First-principles data

When the Mo vacancy on Si-terminated C11b MoSi2(112) (top atoms shifted to the lowest form found in the cut's own cell) is calculated with r2SCAN (remark: this method missed its lab check on pure metals' adatoms; its lowest form is Si vacancy plus Mo vacancy plus Si adatom; a lower path may exist; a lower form of the defect may exist; may depend on the cell's size; uses lower magnetic states in which it wasn't relaxed; this form of the face wouldn't be stable in equilibrium), the E_m⊥, migration barrier perpendicular to the [11-1] direction is 4.22 eV and the transition-state energy relative to the unreconstructed defect for migration perpendicular to [11-1] is 3.77 eV.

When a La_Zr-N_O pair in ordered Hf0.5Zr0.5O2 (Pc, #7) (polar orthorhombic phase, Hf and Zr in alternate (001) planes, charge 0, on the O site with 2 Zr at 2.04 to 2.16 Å and 1 Hf at 2.13 Å, atom: O with 2 Hf at 2.10 to 2.20 Å, 1 Zr at 2.18 Å and 1 La at 2.49 Å, 2.5 Å from the defect) is calculated with HSE06 ΔSCF on r2SCAN geometries (remark: such values missed their lab check), the O 1s core-level shift relative to the same site in the perfect crystal is -0.41 eV and the O 1s binding energy minus its site-averaged value in the defect-free lattice is -0.18 eV.